Computed values

C_Si at the coincidence-site interface between C54 TiSi2(001) and bcc-Ta(110), substituting on the most open Si site, one solute atom per 1.18 nm², matched at 6:15 surface cells, rotated by 10.7°, Ta strained by 1.6% and 0.2%, with a the shortest axis and c the longest by DFT-r2SCAN (remark: not checked against measurements; an idealized interface, with no sites tried inside the Ta; a lower, rearranged form isn't counted) -> segregation energy from its most stable form, off the lattice sites beside an empty Si site, in bulk TiSi2 (negative if bound) -1.50 eV